First-principles data

Au-doped Σ3 (111)[1$\bar{1}$0] symmetric tilt grain boundary in bcc Mo, 1 solute atom per 0.69 nm² by GGA-PBEsol (remark: the same calculation in r2SCAN missed its lab check) -> solute segregation energy to the lowest-energy site from a substitutional site in bulk Mo (negative if bound) -1.41 eV
In at the Mo(001)/TiN(001) coincidence interface, substituting for Mo 1.2 Å from the interface plane, one solute atom per 0.79 nm², matched at 8:9 surface cells, rotated by 45°, TiN strained by -0.7% and -0.7% by r²SCAN (remark: not checked against measurements; an idealized interface, with no sites tried inside the TiN) -> ΔE$_{seg}$ (bulk Mo substitutional reference, negative = exothermic segregation) -0.63 eV